First-principles data

- amorphous In-Ga mixed oxide with a molar In-to-Ga ratio of 2:1, Ga atom (bonded to 4 O; to 5 O without the defect; 3.57 Å from the defect) at interstitial H (charge +1; as a hydroxyl; nearest metals In at 2.6 Å, In at 2.6 Å, In at 2.9 Å, In at 3.2 Å and Ga at 3.4 Å): DFT-r2SCAN (remark: such values missed their lab check; a learned potential made the glass) ⁷¹Ga C_Q 24.0 MHz, η (EFG) 0.59
- zincblende Si0.5Ge0.5, point defect C_i, an ordered alloy, charge +1, spin 1/2, about C2v symmetry, nucleus: Si with 1 C at 1.84 Å and 3 Ge at 2.38 to 2.52 Å, 1.84 Å from the atom with the most spin, mean of 2 alike: DFT-HSE06 (remark: sensitive to the k-mesh; rough, as it's sensitive to the k-mesh; the isotropic part lacks core polarization) ²⁹Si A-tensor principal component of least magnitude 32.4 MHz, intermediate-magnitude principal value of the ²⁹Si hyperfine tensor 33.9 MHz, largest-magnitude principal value of the ²⁹Si hyperfine tensor 34.9 MHz